- Ba2 Cl2 P2 Sn1 Zr1, two-dimensional structure: DFT (PBE) (remark: doubtful: it includes the strain energy of another functional's geometry) mixing energy relative to isostructural BaSnPCl and BaZrPCl sheets -75.21 meV/atom